{"formula": "Cd8S6TeSe", "sg": "Pm", "xc": "TM", "conduction-band effective mass [m_e]": 0.10}
{"formula": "MgZnC2N4", "sg": "P2/m", "xc": "mBJ", "conduction-band effective mass [m_e]": 0.69}
{"formula": "NaBaAgSnSe4", "sg": "I-4", "xc": "optB88-vdW", "conduction-band effective mass [m_e]": 0.20}
{"formula": "Hf2ZrS4Se2", "sg": "Cm", "case": "sheet, 1 layer", "xc": "r²SCAN+D3(BJ)", "remark": "doubtful", "conduction-band effective mass [m_e]": 0.44}
{"formula": "WMo4S10", "sg": "Cm", "case": "free-standing 2D crystal, 2L", "xc": "HSE06+D3(BJ)", "conduction-band effective mass [m_e]": 0.37}
{"formula": "Pb2Sn4Zn2SeS7", "sg": "P1", "xc": "r2SCAN", "conduction-band effective mass [m_e]": 0.29}
{"formula": "RaBi2O6", "sg": "C2/m", "xc": "r2SCAN", "conduction-band effective mass [m_e]": 0.41}
{"formula": "Hf5S6Se4", "sg": "C2/m", "case": "free-standing 2D crystal, 2L", "xc": "r²SCAN+rVV10", "remark": "doubtful", "conduction-band effective mass [m_e]": 0.66}
{"formula": "RbTlCdSe2", "sg": "C2/m", "xc": "HSE06", "conduction-band effective mass [m_e]": 0.57}
{"formula": "Tl2HfSe3", "sg": "P2_1/m", "case": "free-standing 2D crystal, thickness 1 layer", "xc": "r2SCAN", "conduction-band effective mass [m_e]": 0.55}
{"formula": "WMoSeTe3", "sg": "Pmn2_1", "case": "free-standing 2D crystal, thickness 1 layer", "xc": "MVS", "conduction-band effective mass [m_e]": 0.46}
{"formula": "CsKMg2Sb2", "sg": "P4mm", "xc": "r2SCAN", "conduction-band effective mass [m_e]": 0.30}
{"formula": "Ba2CN2Br2", "sg": "C2/m", "xc": "LDA", "conduction-band effective mass [m_e]": 0.41}
{"formula": "Cs2CdGeSO3", "sg": "P1", "xc": "r2SCAN", "conduction-band effective mass [m_e]": 0.37}
{"formula": "Sr2MgS3", "sg": "P-3m1", "xc": "HSE06", "conduction-band effective mass [m_e]": 0.42}
{"formula": "CdI2-type HfSe2", "case": "free-standing 2D crystal, 2L", "xc": "rev-vdW-DF2", "conduction-band effective mass [m_e]": 0.33}